DFT results

We ran DFT (r2SCAN) on Hg₃SeTe₂ (Cm, monoclinic) (Cm order) and found that its ΔE vs. Cc order is 4.075 meV/atom.
When GaAlSSe₂ (Cm, monoclinic) (Cm order with 57% unlike pairs) is calculated with vdW-DF3-opt1 (remark: doubtful: it includes the strain energy of another functional's geometry), the ΔE vs. Cc order is -1.337 meV/atom.